r²SCAN+rVV10 fit to orders, Monte Carlo run on CrPS (Pmn21), transition: Curie finished: Curie temperature by the fit to orders = 305 K